DFT results

1. SiO2 model cluster Si(OH)2F-OSiH3 at the second intermediate of its silicon–oxygen bond cleavage by HF in aqueous medium, no further explicit waters, etchant at 1 mol/L, associative path; at this point: adduct: B3LYP-D4/C-PCM Si–O distance to the leaving group 1.984 angstrom
2. the gas-phase ion-pair formation e⁻ + Ta(NtBu)(NEt2)2 → Ta(NEt2)2⁺ (rearranged) + NtBu⁻ + e⁻: B2GP-PLYP-D3(BJ)//ωB97X-D3(BJ) (remark: not checked against measurements; a ground state's spin is unsure) thermochemical threshold at 0 K 11.42 eV